At the rev-vdW-DF2 level, CH3CH2CH2* dissociation to CH3CHCH2* + H* at the (110) surface of molybdenum (remark: not checked against measurements) shows a reaction energy at infinite separation of the adsorbed species of -0.50 eV.
According to r2SCAN on r2SCAN+rVV10 geometries, a C atom (bonded to 3 H and Al, and to Ru of the surface; one of 2 alike) of intact adsorbed AlMe2(OiPr) on bare Ru(0001) surface (adsorbate coverage of 0.99 per nm²) (remark: at best metastable, as a reacted form is lower) has a ground-state partial charge on C from Bader analysis of -0.75 e, a Bader charge of C with the core hole (hole charge included) of -1.39 e and a Bader electrons gained by the adsorbate upon core-hole creation (overestimates the charge transfer) of 0.53.